Computed values

[r²SCAN] Pt2PdSc4 (#166): average Sc Bader charge = 1.60 e, average Pd Bader charge = -1.30 e, average Pt Bader charge = -2.54 e
[r²SCAN] ScRu3Sn2 (P-3m1): Sc 3d orbital occupancy per atom = 1.8, centre of gravity of the occupied Sc 3d states with respect to the Fermi energy = -2.14 eV, Ru 4d orbital occupancy per atom = 7.6, centre of gravity of the occupied Ru 4d states with respect to the Fermi energy = -1.94 eV, Sn 5s orbital occupancy per atom = 1.2, centre of gravity of the occupied Sn 5s states with respect to the Fermi energy = -8.36 eV
[HSE] HfCs2At6 (#225): calculated bandgap = 2.55 eV
[r²SCAN] ZnIrSc4 (#216): density of states at the Fermi level = 0.89 per eV per atom
[r2SCAN+U] FeLiF3 (#11): formation energy relative to the convex hull = 44 meV per atom, ρ_calc = 3.55 g cm⁻³
[r2SCAN+rVV10] CdCaK2As2 (#115): Vzz at the K nucleus = -0.39 ×10²¹ V/m², K-site field-gradient asymmetry parameter = 0.60, magnitude of e²qQ/h at the K site = 0.570 MHz, position of the highest-frequency peak in the potassium NQR spectrum = 0.302 MHz, Vzz at the Ca nucleus = 0.52 ×10²¹ V/m², Ca-site field-gradient asymmetry parameter = 0.00
[HSE] La2OBr3 (#12): calculated Eg (direct) = 1.54 eV, calculated band gap with SOC = 1.48 eV
[r²SCAN] HfMn2Se4 (#91): NN Mn–Se separation = 2.50 Å, NN Hf–Se separation = 2.62 Å